Computed values

Compound	Symmetry	System	Theory	Result
CsGdCdSe₃	Cmcm, #63	300 K	r2SCAN+rVV10	median speed (heat carriers along the best direction) 1.2 km/s; median lifetime (heat carriers along the best direction) 9.4 ps
BaTeO₄	P2₁/c, #14	300 K	r²SCAN	median speed (heat carriers along the worst direction) 1.2 km/s; median lifetime (heat carriers along the worst direction) 8.4 ps
HfZr2S6	C2/m	at 300 K	r2SCAN+rVV10	median speed (heat carriers along the worst direction) 1.6 km/s; median lifetime (heat carriers along the worst direction) 44 ps
Sr₂ZnBiAs	Cmc2₁, #36	300 K	r2SCAN+rVV10	median speed (heat carriers along the best direction) 1.2 km/s; median lifetime (heat carriers along the best direction) 9.2 ps
HfSe₃	P2₁/m, #11	300 K	r2SCAN+rVV10	median speed (heat carriers along the best direction) 1.9 km/s; median lifetime (heat carriers along the best direction) 18 ps
WO₂F₂	Cmcm, #63	300 K	r2SCAN+rVV10	median speed (heat carriers along the worst direction) 1.1 km/s; median lifetime (heat carriers along the worst direction) 6.5 ps
SrLu₂O₄	Pnma, #62	600 K	r²SCAN	median speed (heat carriers along the worst direction) 2.0 km/s; median lifetime (heat carriers along the worst direction) 9.5 ps
ordered W₀.₅Mo₀.₅Se₂	P6̄m2, #187	300 K	r2SCAN+rVV10	median speed (heat carriers along the worst direction) 1.3 km/s; median lifetime (heat carriers along the worst direction) 100 ps
SmOCl	P4/nmm, #129	300 K	r²SCAN	median speed (heat carriers along the worst direction) 1.5 km/s; median lifetime (heat carriers along the worst direction) 9.5 ps
Mg₂OSe	Pmmn, #59	600 K	r²SCAN	median speed (heat carriers along the worst direction) 2.6 km/s; median lifetime (heat carriers along the worst direction) 4.8 ps
TaCl4	C2/m	at 300 K	r2SCAN+rVV10	median speed (heat carriers along the best direction) 2.6 km/s; median lifetime (heat carriers along the best direction) 6.7 ps
SrGe₂O₅	Cmce, #64	600 K	r²SCAN	median speed (heat carriers along the worst direction) 2.1 km/s; median lifetime (heat carriers along the worst direction) 2.4 ps